DFT results

At the PET-OMAD-S (machine-learned potential) level, La3GaO [Pm-3m, No. 221] shows a bulk elastic modulus of 65 GPa.
At the HSE06 level, TaMo3CN [Imm2, No. 44] shows a calculated band gap of 0.00 eV.
At the HSE06 level, Ti2RhPtGa2 [P-6m2, No. 187] ((0001)-plane biaxial strain: +0.8%) shows a min. optical phonon freq. at Γ (imag. as negative) of 51.93 1/cm.
At the GAM level, YAlH6 [R-3m, No. 166] shows a volume per atom of 9.0 Å³/atom.
At the HSE06 level, stannite Ag2ZnSnS4 shows a min. optical phonon freq. at Γ (imag. as negative) of 49.47 1/cm.
At the PBEsol level, Ru2Rh [I4/mmm, No. 139] (remark: doubtful) shows a λep of 0.500.
According to PET-OMAD-S (machine-learned potential), Ga2BAs3 [P3m1] has a bulk elastic modulus of 80 GPa.
According to r2SCAN, Zr2Pt2GeSn [R3m, No. 160] (in the Ti2Pt2GeSn lattice) has a static dielectric constant κ of 17.9.